1. cubic PtSi₂ [Fm3̄m, #225]: DFT-LDA atomic volume 15.6 Å3/atom